formula, symmetry, theory, result
Sr2PdAu7, P-4m2, DFT-r2SCAN, mean Bader charge (Sr) 1.48 e; mean Bader charge (Pd) -0.11 e; mean Bader charge (Au) -0.41 e
NbVCSe2, No. 156, r2SCAN+rVV10, mean Bader charge (Nb) 1.64 e; mean Bader charge (V) 1.46 e; mean Bader charge (C) -1.82 e; mean Bader charge (Se) -0.64 e